When InAl2N3 (Cc) is calculated with r²SCAN (remark: signs depend on the cell's orientation), the piezoelectric stress coefficient (e31) is 0.29 C/m², the piezoelectric stress coefficient (e32) is 0.31 C/m², the piezoelectric stress coefficient (e33) is -0.68 C/m² and the piezoelectric stress coefficient (e35) is -0.03 C/m². When Y3CoO6 (Cmc21) is calculated with r2SCAN+U and HSE06 (remark: signs depend on the cell's orientation), the piezoelectric stress coefficient (e15) is 0.43 C/m², the piezoelectric stress coefficient (e24) is -0.09 C/m², the piezoelectric stress coefficient (e31) is -0.20 C/m², the piezoelectric stress coefficient (e32) is -0.44 C/m² and the piezoelectric stress coefficient (e33) is -0.03 C/m². When Zn3In2Te6 (R3) is calculated with r2SCAN+rVV10 and r2SCAN (remark: signs depend on the cell's orientation), the piezoelectric stress coefficient (e11) is 0.11 C/m², the piezoelectric stress coefficient (e14) is 0.01 C/m², the piezoelectric stress coefficient (e15) is -0.09 C/m², the piezoelectric stress coefficient (e22) is 0.00 C/m², the piezoelectric stress coefficient (e31) is -0.05 C/m² and the piezoelectric stress coefficient (e33) is 0.02 C/m². We ran r2SCAN+U and HSE06 on V3O5F (Pmn21) (remark: signs depend on the cell's orientation) and found that its piezoelectric stress coefficient (e15) is -0.27 C/m², its piezoelectric stress coefficient (e24) is 1.30 C/m², its piezoelectric stress coefficient (e31) is 0.67 C/m², its piezoelectric stress coefficient (e32) is 0.29 C/m² and its piezoelectric stress coefficient (e33) is 0.53 C/m². We ran r2SCAN+rVV10 and r2SCAN on KSnAs (P63mc) (remark: signs depend on the cell's orientation) and found that its piezoelectric stress coefficient (e15) is -0.18 C/m², its piezoelectric stress coefficient (e31) is -0.18 C/m² and its piezoelectric stress coefficient (e33) is -0.08 C/m². When SrZrTeO6 (P312) is calculated with r²SCAN (remark: signs depend on the cell's orientation), the piezoelectric stress coefficient (e14) is 0.03 C/m² and the piezoelectric stress coefficient (e22) is 0.21 C/m². When Cu3MgScSe4 (P-43m) is calculated with r²SCAN (remark: signs depend on the cell's orientation), the piezoelectric stress coefficient (e14) is 0.10 C/m². When SrAg2SnSe4 (I222) is calculated with r2SCAN+rVV10 and r2SCAN (remark: signs depend on the cell's orientation), the piezoelectric stress coefficient (e14) is 0.04 C/m², the piezoelectric stress coefficient (e25) is -0.01 C/m² and the piezoelectric stress coefficient (e36) is -0.15 C/m². When MgTiIrAl (F-43m) is calculated with r²SCAN (remark: signs depend on the cell's orientation), the piezoelectric stress coefficient (e14) is -0.26 C/m². We ran r2SCAN+rVV10 and r2SCAN on CdZn2Se3 (Cc) (remark: signs depend on the cell's orientation) and found that its piezoelectric stress coefficient (e31) is -0.07 C/m², its piezoelectric stress coefficient (e32) is -0.06 C/m², its piezoelectric stress coefficient (e33) is 0.15 C/m² and its piezoelectric stress coefficient (e35) is 0.00 C/m². When Cu6ZrWS8 (F-43m) is calculated with r²SCAN (remark: signs depend on the cell's orientation), the piezoelectric stress coefficient (e14) is 0.12 C/m². When SrGa2O4 (P21) is calculated with r²SCAN (remark: signs depend on the cell's orientation), the piezoelectric stress coefficient (e34) is 0.17 C/m² and the piezoelectric stress coefficient (e36) is -0.08 C/m².